Relaxed structures from a DFT study of Zn on Hf's site near the interface of amorphous HfO2 on amorphous InGaZnO4

They can include metastable forms and reference structures, such as a clean host or a free molecule. Learned potentials proposed many of the starting structures, and made any amorphous part.

A periodic cell (Ga20Hf39In20O160Zn21, charge +1, net moment 1 μB), relaxed in r2SCAN:
260
Lattice="11 0 0 0 11 0 0 0 26.3517" pbc="T T T"
O 9.11 9.486 0.036
In 1.67 9.361 0.245
O 5.059 0.432 0.314
O 7.828 1.58 0.334
O 6.058 8.512 0.339
O 4.395 5.882 0.481
Ga 0.762 4.486 0.66
O 3.436 8.421 0.714
O 10.237 5.668 0.865
In 9.663 2.219 1.069
Zn 5.042 2.416 1.059
O 0.11 8.026 1.128
Zn 6.79 7.347 1.732
O 7.114 5.344 1.795
In 4.933 9.6 1.795
In 1.81 1.161 1.92
Zn 7.29 0.851 1.977
O 0.587 2.927 1.954
O 1.746 5.476 1.972
In 9.734 9.594 2.019
O 0.89 10.304 1.998
O 3.429 2.39 2.139
Ga 8.944 5.591 2.24
In 3.608 6.647 2.257
O 8.592 7.57 2.389
Ga 0.612 6.906 2.511
O 6.02 2.148 2.75
O 9.263 0.823 2.772
O 9.098 3.699 2.752
O 6.718 10.259 2.806
O 3.518 10.728 2.823
O 5.246 7.778 2.943
Zn 2.836 3.985 2.956
Zn 6.232 4.126 3.126
O 2.01 7.924 3.158
O 4.5 4.88 3.499
O 10.373 6.039 3.628
Ga 2.003 9.77 3.558
Zn 4.353 1.371 3.692
In 10.993 3.945 3.808
O 1.319 0.681 4.128
O 10.102 9.302 4.05
Zn 8.367 2.39 4.153
O 1.832 4.088 4.612
O 7.541 5.994 4.628
In 8.942 7.618 4.625
Ga 6.887 10.299 4.635
In 10.282 0.299 4.737
In 5.633 7.107 4.89
O 6.875 3.298 4.993
O 3.533 6.614 5.061
O 10.142 2.611 5.205
O 7.133 8.614 5.238
O 2.498 9.601 5.34
O 5.383 0.067 5.434
O 8.151 0.511 5.404
O 3.781 2.248 5.447
In 3.582 4.558 5.687
Zn 5.618 2.075 5.98
Ga 7.226 4.803 5.992
In 2.17 0.7 6.093
Ga 2.898 7.964 6.064
O 5.551 5.436 6.45
O 9.775 7.524 6.577
O 0.18 10.735 6.567
O 4.685 8.315 6.733
Ga 10.618 3.083 6.951
Zn 0.189 8.817 6.965
Ga 4.908 10.117 6.99
Ga 7.913 0.712 7.296
O 1.687 7.526 7.33
O 0.058 4.796 7.443
O 8.371 4.782 7.422
O 1.075 2.001 7.507
O 6.65 2.101 7.592
Ga 9.706 6.082 7.669
O 3.314 10.791 7.711
O 3.131 4.49 7.778
Zn 5.482 6.872 7.813
O 9.333 2.08 7.867
O 6.321 10.521 8.097
Zn 1.689 5.774 8.165
O 8.92 10.479 8.217
O 7.229 7.154 8.641
In 10.733 0.53 8.662
Zn 2.262 2.932 8.668
In 7.871 3.325 8.949
O 0.633 9.483 8.875
In 7.707 9.083 9.091
Zn 5.6 1.202 9.17
Ga 2.459 9.968 9.181
O 4.132 2.572 9.309
O 4.557 6.288 9.402
O 10.264 6.69 9.4
Ga 4.43 4.407 9.545
O 3.712 8.836 9.903
O 6.298 4.411 10.06
O 2.1 5.739 10.124
O 1.899 0.337 10.227
Ga 10.93 8.346 10.169
O 7.165 1.777 10.283
O 1.544 2.894 10.52
O 10.088 1.047 10.621
O 9.065 3.915 10.56
In 6.43 6.604 10.574
Ga 3.167 7.17 10.61
O 9.284 9.037 10.688
O 4.85 0.435 10.792
Ga 9.674 5.628 10.817
O 6.501 8.845 10.841
In 3.262 1.721 11.169
O 1.452 8.109 11.205
Ga 4.886 9.685 11.159
In 8.279 0.428 11.388
O 3.748 4.094 11.512
Ga 1.762 4.446 11.45
Zn 0.604 0.349 11.649
O 8.245 6.415 11.639
Zn 6.815 3.204 11.713
O 0.015 5.037 11.93
O 4.623 6.824 11.929
In 9.883 3.038 12.333
In 8.764 8.448 12.704
O 0.04 9.824 12.713
Ga 4.509 5.189 12.774
O 8.028 2.056 12.882
O 4.343 9.407 12.857
O 2.874 1.006 13.147
O 6.184 4.425 13.106
Ga 1.055 8.291 13.068
O 0.091 1.596 13.192
O 8.004 10.426 13.15
O 1.659 3.945 13.379
O 10.459 7.308 13.381
O 2.022 6.668 13.49
Zn 5.578 8.155 13.536
Zn 7.793 5.683 13.598
O 7.29 7.542 13.803
O 9.458 4.477 13.928
Hf 0.297 5.545 14.08
Zn 3.348 10.328 14.194
Zn 10.595 10.861 14.185
Hf 1.775 2.209 14.334
O 4.204 5.429 14.586
Hf 7.667 0.923 14.723
O 1.888 8.862 14.759
O 5.911 2.235 15.117
Hf 2.978 7.051 15.277
O 4.712 8.083 15.308
Hf 5.591 4.186 15.381
O 9.259 10.984 15.513
O 0.954 0.307 15.609
O 7.277 5.166 15.561
O 8.743 2.393 15.762
O 3.233 2.689 15.754
O 0.495 2.841 15.778
O 10.247 5.972 15.831
O 6.367 10.829 15.836
O 1.696 5.484 15.873
O 3.773 10.626 16.055
Hf 9.07 4.351 16.151
Hf 4.719 1.274 16.531
Hf 10.342 1.333 16.738
Hf 5.707 9.1 16.748
Hf 1.164 9.62 16.774
O 7.386 8.078 16.951
O 2.281 7.773 17.116
O 10.684 8.178 17.147
Hf 1.86 3.402 17.338
O 5.371 4.31 17.338
Hf 0.528 6.327 17.425
O 10.784 4.212 17.599
O 4.957 7.403 17.902
O 10.468 10.566 17.859
O 8.209 4.659 17.952
O 5.894 1.505 18.117
Hf 8.935 8.75 18.136
Hf 6.618 6.132 18.17
O 1.028 1.84 18.271
O 3.458 2.321 18.261
O 2.257 10.21 18.281
O 9.302 1.933 18.37
O 2.024 5.129 18.553
O 5.061 9.91 18.564
O 7.9 10.395 18.646
Hf 3.476 8.47 18.986
Hf 5.175 3.233 19.193
O 8.031 7.182 19.197
Hf 9.709 3.787 19.305
O 10.5 6.064 19.295
Hf 2.495 0.833 19.608
Hf 9.539 0.376 19.695
O 5.747 5.313 19.73
O 1.59 7.753 19.67
Hf 6.235 0.209 19.808
O 9.903 8.87 19.986
O 6.751 2.526 20.29
O 4.477 1.269 20.365
Hf 1.282 5.741 20.369
O 0.453 0.175 20.533
O 0.369 3.968 20.648
O 8.56 4.781 20.605
O 4.162 7.589 20.638
O 2.899 9.933 20.604
O 9.603 2.182 20.791
O 4.082 3.828 20.818
Hf 9.167 6.734 20.903
O 8 0.12 21.026
Hf 0.75 9.122 20.99
O 2.182 1.945 21.339
O 5.88 9.876 21.431
Hf 4.576 5.739 21.626
O 0.075 7.039 21.735
Hf 7.459 3.553 21.836
O 7.76 7.832 21.835
Hf 0.288 2.219 21.877
O 2.421 5.893 22.012
Hf 4.097 9.195 22.231
Hf 4.033 2.349 22.314
O 6.424 5.231 22.346
Hf 7.739 9.737 22.503
O 10.018 9.79 22.482
O 1.966 8.703 22.599
O 4.124 0.24 22.857
O 8.885 5.703 22.902
O 6.066 2.387 23.048
O 4.745 7.345 23.044
O 8.682 2.854 23.291
O 4.05 4.296 23.258
Hf 1.472 6.974 23.446
O 0.361 0.865 23.505
O 0.341 3.464 23.48
Hf 7.199 6.777 23.582
O 9.09 8.594 24.037
O 6.537 8.745 24.043
O 8.155 0.168 24.136
O 2.995 2.06 24.17
Hf 9.649 4.474 24.308
O 3.717 9.34 24.536
Hf 10.127 10.468 24.493
O 10.992 6.147 24.628
Hf 7.25 2.113 24.735
Hf 3.858 0.297 24.827
O 2.887 6.489 24.795
O 5.761 5.964 24.862
Hf 1.046 2.12 24.99
O 0.478 8.869 24.972
Hf 3.904 4.572 25.205
Hf 4.583 7.613 25.305
O 5.881 0.322 25.423
O 8.023 3.877 25.385
O 8.263 6.514 25.401
Zn 7.306 9.635 25.602
O 5.414 3.213 25.758
Hf 9.963 7.475 25.789
O 10.614 3.418 25.907
O 10.678 0.85 25.998
O 2.156 3.807 25.96
O 2.246 0.479 26.14
Zn 6.776 5.055 26.26

A periodic cell (Ga20Hf39In20O160Zn21), relaxed in r2SCAN:
260
Lattice="11 0 0 0 11 0 0 0 26.3517" pbc="T T T"
O 7.986 1.55 0.119
O 5.971 8.284 0.246
In 1.745 9.306 0.331
O 4.986 0.274 0.444
O 4.377 5.726 0.468
Ga 0.853 4.389 0.68
O 3.447 8.284 0.687
O 10.335 5.623 0.906
Zn 5.14 2.158 1.042
In 9.714 2.19 1.027
O 0.214 7.982 1.134
O 7.612 9.83 1.499
Zn 7.252 0.684 1.774
O 7.199 5.495 1.779
Zn 6.996 7.611 1.756
In 4.922 9.634 1.753
O 0.713 10.351 1.846
In 1.893 1.062 1.92
O 0.688 2.853 1.949
In 9.663 9.62 1.868
O 1.832 5.393 1.966
O 3.588 2.23 2.237
In 3.671 6.661 2.23
Ga 9.006 5.563 2.325
O 6.514 2.421 2.43
O 8.814 7.523 2.377
Ga 0.665 6.804 2.495
O 9.252 0.872 2.69
O 9.209 3.707 2.736
O 3.205 10.467 2.777
Zn 2.937 3.872 2.907
Zn 6.184 4.246 2.904
O 5.34 7.834 2.878
O 2 7.867 3.132
O 5.847 10.904 3.338
O 4.509 4.932 3.481
Ga 1.622 9.654 3.597
Zn 4.243 0.963 3.698
O 10.484 5.972 3.674
Zn 8.064 2.403 3.804
In 0.095 3.876 3.826
O 10.379 9.336 3.941
O 1.25 0.64 4.1
In 10.207 0.42 4.614
O 1.988 4.055 4.597
O 7.693 6.057 4.578
In 9.147 7.677 4.567
In 5.795 7.252 4.821
Ga 6.841 10.445 4.776
O 6.774 3.31 5.042
O 3.665 6.834 4.987
O 7.314 8.726 4.999
O 8.172 0.728 5.226
O 10.276 2.631 5.239
O 3.746 1.762 5.385
O 2.09 9.465 5.452
In 3.664 4.825 5.572
Ga 7.282 4.844 5.896
In 2.037 0.658 6.102
Zn 5.439 2.193 6.059
Ga 3.003 8.034 6.152
O 5.974 0.117 6.296
O 5.652 5.627 6.34
O 9.938 7.554 6.516
O 10.98 10.771 6.512
O 4.778 8.482 6.723
Zn 0.408 8.835 6.799
Ga 10.66 3.079 6.976
Ga 7.738 0.992 7.079
O 8.353 4.912 7.405
O 1.839 7.471 7.445
O 0.089 4.796 7.458
Ga 4.896 10.17 7.453
O 1.019 1.942 7.639
O 3.289 4.51 7.598
Ga 9.77 6.122 7.61
O 6.467 2.259 7.708
O 3.158 10.743 7.713
O 9.203 2.187 7.776
Zn 5.557 6.973 7.755
Zn 1.758 5.638 8.113
O 8.463 10.613 8.068
In 10.403 0.416 8.451
O 7.212 7.275 8.693
In 7.808 3.473 8.923
O 0.599 9.56 8.856
O 5.755 10.42 9.037
Zn 2.033 2.284 9.196
Ga 4.209 4.534 9.278
O 4.52 6.443 9.282
In 7.565 9.202 9.256
Ga 2.389 10.007 9.254
Zn 5.511 1.399 9.445
O 10.263 6.691 9.354
O 3.945 2.679 9.57
O 6.109 4.478 10.02
O 3.645 8.902 9.997
O 2.413 5.396 10.135
Ga 10.901 8.354 10.088
O 2.167 0.466 10.304
O 7.19 1.96 10.278
O 10.111 0.942 10.422
O 9.011 3.975 10.606
In 6.347 6.594 10.561
Ga 3.16 7.143 10.557
O 9.27 9.051 10.609
Ga 9.638 5.695 10.795
O 1.349 2.759 10.974
O 1.396 7.898 11.084
O 6.486 8.771 11.09
Ga 4.921 9.845 11.093
O 5.075 0.667 11.312
In 8.323 0.643 11.358
Zn 0.66 0.583 11.574
In 3.403 1.83 11.591
O 8.191 6.441 11.634
Zn 6.802 3.346 11.7
Ga 1.716 4.414 11.664
O 0.001 5.206 11.922
O 4.561 6.738 11.9
O 3.501 3.903 12.172
In 9.889 3.218 12.448
In 8.585 8.44 12.558
O 0.261 9.918 12.561
O 4.219 9.402 12.763
O 7.945 2.157 12.889
Ga 4.495 5.205 12.889
Ga 1.051 8.298 12.968
O 8.075 10.493 13.022
O 10.77 1.525 13.198
O 6.223 4.523 13.155
O 2.633 0.981 13.322
O 2.009 6.646 13.436
O 10.385 7.461 13.386
Zn 5.508 8.217 13.434
O 1.154 3.883 13.603
Zn 7.782 5.792 13.749
O 7.214 7.62 13.854
O 9.385 4.579 14.004
Zn 10.26 10.693 13.954
Hf 0.219 5.698 14.146
Zn 3.282 10.29 14.147
Hf 1.418 2.081 14.464
Hf 7.428 0.957 14.61
O 4.276 5.479 14.72
O 1.855 8.819 14.718
O 5.657 2.231 15.04
Hf 3.003 7.093 15.241
O 4.718 8.187 15.282
Hf 5.693 4.205 15.395
O 8.959 10.853 15.392
O 0.659 0.279 15.515
O 8.428 2.33 15.732
O 7.356 5.191 15.727
O 6.084 10.8 15.679
O 2.875 2.582 15.827
O 1.657 5.62 15.83
O 0.082 2.755 15.94
O 10.211 5.974 15.943
O 3.324 10.71 16.051
Hf 9.211 4.223 16.219
Hf 4.527 1.228 16.494
Hf 9.995 1.108 16.594
Hf 5.897 8.993 16.7
Hf 1.317 9.697 16.692
O 7.578 8.006 16.885
O 2.447 7.814 17.1
O 10.841 8.209 17.139
O 5.371 4.225 17.317
Hf 1.762 3.299 17.465
Hf 0.635 6.367 17.464
O 10.887 4.287 17.685
O 10.473 10.541 17.819
O 5.147 7.354 17.851
O 5.863 1.447 17.995
O 8.32 4.538 17.996
Hf 6.782 6.036 18.119
Hf 9.059 8.7 18.12
O 3.473 2.231 18.234
O 9.324 1.906 18.326
O 5.094 9.886 18.408
O 2.22 10.184 18.36
O 7.952 10.329 18.519
O 1.039 1.906 18.628
O 2.131 5.074 18.554
Hf 3.625 8.421 18.925
Hf 5.211 3.182 19.143
O 8.15 7.126 19.176
Hf 9.818 3.702 19.334
O 10.609 6.083 19.346
Hf 2.579 0.806 19.637
O 1.709 7.665 19.568
Hf 6.296 0.21 19.673
Hf 9.648 0.32 19.67
O 5.868 5.225 19.666
O 9.993 8.937 20.011
O 6.835 2.47 20.154
O 4.562 1.242 20.33
Hf 1.388 5.664 20.369
O 0.52 0.092 20.616
O 8.685 4.722 20.622
O 4.249 7.496 20.569
O 3.021 9.86 20.568
O 0.451 3.939 20.716
O 9.707 2.104 20.768
O 4.135 3.806 20.774
Hf 0.95 9.028 20.841
O 8.029 0.117 20.881
Hf 9.259 6.678 20.92
O 5.876 9.825 21.258
O 2.289 1.901 21.355
Hf 4.661 5.693 21.579
Hf 7.484 3.477 21.749
O 0.175 7.087 21.717
O 7.853 7.8 21.814
Hf 0.4 2.096 21.855
O 2.518 5.923 21.991
Hf 4.164 9.207 22.238
Hf 4.115 2.324 22.327
O 6.51 5.192 22.265
Hf 7.666 9.738 22.377
O 2.055 8.71 22.549
O 4.248 0.207 22.865
O 6.083 2.494 22.919
O 8.981 5.738 22.907
O 9.647 9.817 22.881
O 4.981 7.365 23.018
O 8.704 2.839 23.246
O 4.092 4.288 23.218
Hf 1.54 6.976 23.446
O 0.662 0.747 23.456
O 0.424 3.326 23.465
Hf 7.216 6.735 23.538
O 7.426 0.344 23.818
O 7.009 8.723 24.047
O 3.197 2.04 24.242
Hf 9.74 4.382 24.223
O 3.918 9.291 24.512
Hf 10.582 10.309 24.491
O 0.078 6.038 24.577
O 2.931 6.377 24.735
Hf 7.2 2.274 24.753
O 5.814 5.868 24.846
Hf 4.108 0.249 24.907
O 6.385 0.213 24.875
O 0.708 8.619 24.876
Hf 1.186 2.067 24.98
Hf 3.99 4.435 25.193
O 8.093 4.021 25.336
O 8.365 6.664 25.342
Hf 4.578 7.487 25.323
O 5.452 3.046 25.702
Zn 7.365 9.522 25.838
O 10.739 0.846 25.881
O 10.696 3.404 25.884
Hf 10.15 7.272 25.883
O 9.412 9.282 25.896
O 2.305 0.338 26.033
O 2.244 3.695 25.989
Zn 6.972 5.279 26.267

A periodic cell (Ga20Hf39In20O160Zn21, charge -1, net moment 1 μB), relaxed in r2SCAN:
260
Lattice="11 0 0 0 11 0 0 0 26.3517" pbc="T T T"
O 7.964 1.011 0.07
In 1.689 9.365 0.214
O 6.079 8.573 0.27
O 4.356 5.839 0.48
O 5.014 0.321 0.626
Ga 0.837 4.361 0.731
O 3.39 8.311 0.681
In 9.486 2.226 0.873
O 10.334 5.618 0.893
Zn 4.977 2.27 1.088
O 0.234 7.945 1.112
Zn 6.858 0.597 1.618
Zn 6.847 7.376 1.578
O 7.153 5.412 1.673
In 9.716 9.514 1.825
In 4.718 9.605 1.807
O 0.673 10.319 1.819
In 1.788 1.058 1.944
O 0.688 2.884 2.006
O 1.814 5.383 1.995
Ga 8.955 5.57 2.241
O 3.509 2.197 2.328
O 6.574 2.439 2.315
In 3.612 6.627 2.292
O 8.687 7.553 2.254
Ga 0.642 6.782 2.487
O 9.399 1.083 2.727
O 9.174 3.732 2.662
O 8.012 10.369 2.663
O 5.326 7.789 2.831
O 3.07 10.437 2.83
Zn 6.169 4.217 2.943
Zn 2.831 3.829 2.976
O 1.965 7.822 3.174
O 5.649 10.856 3.342
O 4.461 4.868 3.47
O 10.393 6.002 3.629
Ga 1.522 9.6 3.621
Zn 8.054 2.374 3.717
Zn 4.094 0.901 3.77
In 0.02 3.883 3.82
O 10.455 9.282 3.95
O 1.217 0.641 4.133
O 7.654 6.042 4.514
In 9.115 7.666 4.528
Ga 6.99 10.432 4.499
In 10.206 0.405 4.64
O 1.9 4.129 4.652
In 5.791 7.28 4.809
O 6.747 3.308 4.958
O 3.67 6.817 4.955
O 7.321 8.717 5.013
O 8.199 0.743 5.179
O 10.248 2.646 5.251
O 3.692 1.784 5.432
O 2.059 9.437 5.474
In 3.656 4.803 5.568
Ga 7.266 4.828 5.846
Zn 5.456 2.137 5.985
O 6.022 0.097 6.143
In 2.01 0.634 6.133
Ga 2.995 8.005 6.135
O 5.647 5.614 6.314
O 9.929 7.526 6.485
O 10.969 10.751 6.528
O 4.777 8.459 6.679
Zn 0.402 8.806 6.787
Ga 7.703 0.918 7.019
Ga 10.637 3.066 6.985
Ga 4.945 10.182 7.323
O 8.341 4.885 7.354
O 1.841 7.432 7.434
O 0.067 4.775 7.489
O 3.283 4.475 7.589
Ga 9.749 6.106 7.593
O 0.998 1.926 7.658
O 6.463 2.22 7.656
Zn 5.565 6.96 7.731
O 3.197 10.723 7.694
O 9.187 2.155 7.773
O 8.479 10.577 8.027
Zn 1.749 5.602 8.1
In 10.388 0.404 8.464
O 7.212 7.25 8.682
O 0.632 9.556 8.849
In 7.786 3.44 8.879
O 5.789 10.413 8.915
Zn 2.044 2.277 9.19
O 4.495 6.444 9.236
In 7.552 9.189 9.216
Ga 2.435 10.006 9.246
Ga 4.212 4.523 9.259
O 10.25 6.682 9.336
Zn 5.487 1.336 9.4
O 3.952 2.659 9.574
O 6.1 4.484 9.977
O 2.411 5.359 10.116
Ga 10.912 8.341 10.059
O 3.649 8.906 10.071
O 2.168 0.46 10.296
O 7.133 1.964 10.262
O 10.067 0.936 10.438
Ga 3.151 7.115 10.532
O 8.991 3.961 10.578
In 6.324 6.597 10.554
O 9.279 9.044 10.575
Ga 9.637 5.676 10.776
O 1.35 2.732 10.977
O 1.39 7.869 11.067
O 6.504 8.767 11.059
Ga 4.921 9.771 11.205
O 5.058 0.599 11.283
In 8.255 0.64 11.341
Zn 0.648 0.603 11.556
In 3.417 1.814 11.585
O 8.187 6.423 11.616
Zn 6.772 3.364 11.67
Ga 1.725 4.388 11.654
O 4.536 6.722 11.84
O 0.008 5.179 11.901
O 3.51 3.895 12.173
In 9.862 3.201 12.422
In 8.594 8.436 12.512
O 0.288 9.928 12.556
O 7.911 2.155 12.873
Ga 4.471 5.238 12.885
O 4.319 9.389 12.914
Ga 1.067 8.299 12.955
O 8.001 10.48 12.994
O 6.195 4.527 13.129
O 10.781 1.542 13.203
O 2.655 1.002 13.341
O 2.041 6.685 13.442
O 10.404 7.46 13.353
O 1.198 3.899 13.611
Zn 7.784 5.763 13.7
Zn 5.631 8.354 13.749
O 7.297 7.611 13.862
Zn 10.273 10.698 13.94
O 9.415 4.573 13.973
Hf 0.254 5.708 14.128
Zn 3.277 10.325 14.198
Hf 1.427 2.103 14.479
Hf 7.377 0.948 14.596
O 4.298 5.544 14.716
O 1.872 8.849 14.737
O 5.617 2.242 15.073
Hf 3.038 7.168 15.284
O 8.925 10.851 15.337
Hf 5.671 4.221 15.403
O 0.628 0.29 15.51
O 4.762 8.234 15.5
O 7.371 5.133 15.641
O 8.399 2.327 15.697
O 6.046 10.813 15.718
O 1.683 5.68 15.819
O 2.861 2.604 15.876
O 0.061 2.771 15.93
O 10.226 5.969 15.913
O 3.253 10.767 16.091
Hf 9.209 4.232 16.18
Hf 9.947 1.131 16.531
Hf 4.518 1.227 16.549
Hf 1.311 9.725 16.717
O 7.556 7.799 16.898
Hf 6.013 9.083 16.974
O 10.819 8.223 17.107
O 2.428 7.846 17.16
O 5.401 4.312 17.344
Hf 0.628 6.387 17.441
Hf 1.764 3.303 17.519
O 10.905 4.306 17.677
O 10.37 10.56 17.764
O 5.887 1.513 18.027
O 8.328 4.564 17.954
Hf 6.789 6.077 18.139
O 5.189 7.488 18.058
Hf 9.024 8.655 18.107
O 9.31 1.91 18.29
O 3.474 2.263 18.297
O 7.561 10.062 18.261
O 2.147 10.242 18.405
O 4.928 10.047 18.505
O 2.137 5.109 18.563
O 1.001 1.921 18.686
Hf 3.549 8.507 19.041
Hf 5.236 3.231 19.182
O 8.181 7.119 19.215
Hf 9.829 3.692 19.296
O 10.624 6.148 19.318
Hf 9.879 0.372 19.635
Hf 6.309 0.254 19.684
Hf 2.606 0.811 19.727
O 5.864 5.276 19.722
O 1.692 7.754 19.718
O 10.013 9.073 19.9
O 6.852 2.497 20.199
O 4.591 1.275 20.39
Hf 1.408 5.75 20.378
O 8.655 4.699 20.538
O 8.17 0.042 20.644
O 3.04 9.921 20.642
O 0.625 0.158 20.67
O 9.782 2.122 20.744
O 0.418 4.035 20.724
O 4.274 7.597 20.693
O 4.19 3.832 20.828
Hf 9.29 6.588 20.93
Hf 0.817 9.101 21.07
O 2.307 2.009 21.403
O 6.025 9.942 21.42
Hf 4.68 5.737 21.614
Hf 7.505 3.556 21.78
O 0.178 7.024 21.752
O 7.932 7.779 21.765
Hf 0.416 2.252 21.909
O 2.552 5.919 22.01
O 6.511 5.216 22.319
Hf 4.228 9.248 22.294
Hf 7.966 9.724 22.261
Hf 4.154 2.339 22.372
O 10.147 9.529 22.531
O 2.116 8.689 22.629
O 8.978 5.639 22.845
O 4.094 0.243 22.875
O 6.197 2.392 22.942
O 5.119 7.424 23.113
O 8.792 2.918 23.19
O 4.174 4.306 23.255
O 0.618 0.811 23.465
O 0.455 3.421 23.538
Hf 1.54 6.971 23.467
Hf 7.268 6.747 23.564
O 8.59 0.218 23.744
O 7.389 8.743 23.983
O 3.267 2.116 24.317
Hf 9.696 4.42 24.343
Hf 10.355 10.444 24.371
Hf 7.46 1.793 24.525
O 0.106 6.037 24.617
O 3.987 9.309 24.556
O 6.158 0.272 24.684
O 2.988 6.427 24.717
Hf 4.182 0.278 24.935
O 0.556 8.657 24.881
Hf 1.217 2.056 25.022
O 5.931 5.944 24.959
Hf 3.954 4.455 25.218
O 8.508 6.293 25.242
Hf 4.616 7.494 25.392
O 8.229 3.529 25.559
Zn 7.279 9.835 25.599
O 10.768 0.823 25.886
O 5.445 3.239 25.875
O 10.74 3.359 25.923
Hf 10.123 7.286 25.874
O 2.245 3.72 26.034
O 9.256 9.271 26.025
O 2.349 0.414 26.122
Zn 6.834 4.728 26.223
